First-principles data

formula	system	functional	remark	calculated gap between the filled and empty levels at Γ (in a periodic sheet of 81 atoms) [eV]
one carbon atom on suspended defect-free monolayer 1H-WSe$_{2}$	at the deepest site	HSE06-D3(BJ) on r2SCAN+rVV10 geometries	a lower state that displaces an atom of the sheet isn't counted	2.10